DFT-PBEsol run on HfZrMo4 [F-43m], at 5 GPa finished: density of states within about 0.2 eV of the Fermi level = 0.534 states/eV per atom
DFT-r2SCAN run on La2MnAlSe6 [P4/mmm] (remark: doubtful) finished: density of states within about 0.2 eV of the Fermi level = 0.096 states/eV per atom, spin polarisation near the Fermi level = 81.04 %, largest spin moment on one atom = 3.713 μB
LDA+SOC run on InLiO [P4/mmm], -0.75% biaxial strain in the (001) plane finished: density of states within about 0.2 eV of the Fermi level = 0.158 states/eV per atom, mean Fermi velocity = 7.431 10⁵ m/s
WC run on AuBi3 [P4/mmm], at 1 GPa finished: density of states within about 0.2 eV of the Fermi level = 0.461 states/eV per atom, mean Fermi velocity = 11.14 10⁵ m/s
DFT-PBE run on TiZrN2 [P-6m2], on the lattice of HfZrN2 finished: density of states within about 0.2 eV of the Fermi level = 0.334 states/eV per atom, mean Fermi velocity = 3.667 10⁵ m/s
DFT (LDA) run on YRu2Si2 [I4/mmm], at 8 GPa finished: density of states within about 0.2 eV of the Fermi level = 0.502 states/eV per atom
DFT-PBE run on Ba2PbSnO6 [P4/mmm], +1% biaxial strain in the (001) plane, other dimensions held (remark: doubtful) finished: density of states within about 0.2 eV of the Fermi level = 0.066 states/eV per atom
DFT-r2SCAN run on NbMoN2 [P-3m1], at 10 GPa finished: density of states within about 0.2 eV of the Fermi level = 0.380 states/eV per atom, mean Fermi velocity = 6.308 10⁵ m/s
DFT-PBE run on ZrSe [P63/mmc] finished: density of states within about 0.2 eV of the Fermi level = 0.369 states/eV per atom, mean Fermi velocity = 4.207 10⁵ m/s
DFT-PBE run on MoCoSi [P-62m], +1.5% uniaxial strain along [11-20], other dimensions held finished: density of states within about 0.2 eV of the Fermi level = 1.123 states/eV per atom, energy relative to the unstrained cell = 3.196 meV/atom, uniaxial stress, positive in tension = 5.490 GPa
DFT-r2SCAN run on TiMo [R-3m] finished: density of states within about 0.2 eV of the Fermi level = 1.155 states/eV per atom, mean Fermi velocity = 4.228 10⁵ m/s, energy relative to the C2/m structure = 113.4 meV/atom
optB88-vdW run on HfZrN2 [P-6m2] finished: density of states within about 0.2 eV of the Fermi level = 0.254 states/eV per atom
AM05 run on CrB-type calcium monosilicide finished: density of states within about 0.2 eV of the Fermi level = 0.466 states/eV per atom, mean Fermi velocity = 3.718 10⁵ m/s
AM05 run on CuBiS2 [R3m] finished: density of states within about 0.2 eV of the Fermi level = 0.448 states/eV per atom
DFT (LDA) run on TaNb2C3 [Immm], +1% biaxial strain in the (001) plane finished: density of states within about 0.2 eV of the Fermi level = 0.333 states/eV per atom, energy relative to the unstrained cell = 4.596 meV/atom, mean in-plane stress, positive in tension = 6.701 GPa
DFT-r2SCAN run on Ge7C [P3m1], +1.6% biaxial strain in the (0001) plane, other dimensions held (remark: doubtful: the k-mesh, or the interpolation on it, may be too coarse) finished: density of states within about 0.2 eV of the Fermi level = 0.064 states/eV per atom
DFT-r2SCAN run on MgCd2ZnTe4 [Pmmm], at 3 GPa finished: density of states within about 0.2 eV of the Fermi level = 0.266 states/eV per atom
DFT-PBEsol run on Ti4Co5Ni [P4/mmm], -0.5% biaxial strain in the (110) plane (remark: doubtful) finished: density of states within about 0.2 eV of the Fermi level = 1.125 states/eV per atom, largest spin moment on one atom = 0.377 μB
rSCAN run on Ag2CuAl [P4/mmm], at 16 GPa finished: density of states within about 0.2 eV of the Fermi level = 0.257 states/eV per atom, mean Fermi velocity = 11.81 10⁵ m/s
DFT-PBE run on Ba2ZrTaO6 [P4/mmm] finished: density of states within about 0.2 eV of the Fermi level = 0.188 states/eV per atom
DFT-PBE run on Mn2Fe3Co3 [Pmm2], +3.6% uniaxial strain along [100] (remark: doubtful) finished: density of states within about 0.2 eV of the Fermi level = 1.230 states/eV per atom, spin polarisation near the Fermi level = 14.97 %, largest spin moment on one atom = 1.861 μB
DFT-PBE run on Ni2AuSn [Cmcm], -2.4% uniaxial strain along [100] finished: density of states within about 0.2 eV of the Fermi level = 0.549 states/eV per atom
RPBE run on PdNi5Sn2 [Pmm2], on the lattice of PdAg5Sn2 finished: density of states within about 0.2 eV of the Fermi level = 1.265 states/eV per atom, spin polarisation near the Fermi level = -35.63 %, largest spin moment on one atom = 0.514 μB
DFT-PBE run on C15 LaIr2, +2.4% uniaxial strain along [110] finished: density of states within about 0.2 eV of the Fermi level = 0.574 states/eV per atom, energy relative to the unstrained cell = 6.021 meV/atom, uniaxial stress, positive in tension = 4.162 GPa
DFT-PBE run on Mg2CdPb [Pmm2], -3% biaxial strain in the (100) plane (remark: doubtful: the k-mesh, or the interpolation on it, may be too coarse) finished: density of states within about 0.2 eV of the Fermi level = 0.399 states/eV per atom, mean Fermi velocity = 9.464 10⁵ m/s
DFT-PBE run on ZrTiSi2 [Pmn21], +2.4% biaxial strain in the (001) plane finished: density of states within about 0.2 eV of the Fermi level = 0.307 states/eV per atom, energy relative to the unstrained cell = 15.92 meV/atom, mean in-plane stress, positive in tension = 6.616 GPa
DFT-PBE run on TiIrSi2 [P21/m] finished: density of states within about 0.2 eV of the Fermi level = 0.522 states/eV per atom
DFT-PBE run on AuInSSe [R3m], at 2 GPa finished: density of states within about 0.2 eV of the Fermi level = 0.473 states/eV per atom, mean Fermi velocity = 5.394 10⁵ m/s
DFT-PBEsol run on Au4PbBi [F-43m], +1.6% biaxial strain in the (001) plane, other dimensions held finished: density of states within about 0.2 eV of the Fermi level = 0.379 states/eV per atom
DFT (LDA) run on Ta6AgAl [Pm-3], +1.5% biaxial strain in the (001) plane finished: density of states within about 0.2 eV of the Fermi level = 1.406 states/eV per atom, energy relative to the unstrained cell = 8.802 meV/atom, mean in-plane stress, positive in tension = 5.634 GPa
DFT-r2SCAN run on ScTiCo4 [F-43m] finished: density of states within about 0.2 eV of the Fermi level = 1.001 states/eV per atom
DFT-PBEsol run on Ta2Nb3CN4 [Cm] finished: density of states within about 0.2 eV of the Fermi level = 0.321 states/eV per atom